DFT results

When the B-segregated Σ11 (113) Pd GB is calculated with VASP (PBEsol), the boundary energy is 0.078 J/m², the segregation energy is -0.681 eV per solute, the segregation energy of the least bound solute is -0.681 eV and the boundary expansion is 0.261 Å.
When Rb6Sr3P4S16 (space group P-4) (NM calculation) is calculated with r2SCAN+rVV10, the volume is 27.5 Å³/atom.
We ran GGA-PBE on the (110) surface of YScPd2 (space group Fm-3m) and found that its work function is 3.28 eV.
When Ba in 10 nm of Ga25In11N36 is calculated with VASP (PBE+U), the level above the valence edge is 0.9954 eV, the barrier to electron capture is 0.323 eV, the log10 of the SRH lifetime is -6.06 s and the internal quantum efficiency at 1000 A/cm² is 52.5 %.